DFT results

r²SCAN+U gives 6H-perovskite Ba₃NiIr₂O₉ a Ba 5d projected DOS at the Fermi level (states/eV per Ba atom) of 0.082, a Ni 3d projected DOS at the Fermi level (states/eV per Ni atom) of 0.13, an Ir 5d projected DOS at the Fermi level (states/eV per Ir atom) of 1.57 and an O 2p projected DOS at the Fermi level (states/eV per O atom) of 0.31.
r2SCAN meta-GGA gives Cu2AuZn3 [Cmmm] a modulus of elasticity in shear of 36.2 GPa, a Young's modulus E of 99.6 GPa, a ν of 0.38, a mass density of 10.6 g/cm³, a bulk modulus B of 134 GPa and an A_U of 4.9.
r2SCAN meta-GGA predicts that La₃NiPt₂Sn₃ [P6̄2m, #189] has a density of states at the Fermi level of 0.32 per eV per atom.
r2SCAN meta-GGA predicts that LaAgCdAs₂ [P3m1, #156] has a shortest Ag–As distance of 2.70 Å, a shortest Cd–As distance of 2.72 Å and a shortest La–As distance of 3.02 Å.
r2SCAN meta-GGA predicts that KFeNpN₃ [P1̄, #2] has a V/N of 17.5 Å³/atom.
r2SCAN meta-GGA predicts that Y₄IrPd₃ [Pmm2, #25] has a ρλ along the worst axis of 29.2 ×10⁻¹⁶ Ω m².
r²SCAN+U gives BiVO3 [P21/c] an O 2p orbital occupancy per atom of 5.0 and a DOS-weighted average of E − E_VBM over occupied O 2p states of -4.38 eV.
r2SCAN meta-GGA predicts that Pd₆CuZn₂ [P4₂/mnm, #136] has a density of states at the Fermi level of 0.21 per eV per atom.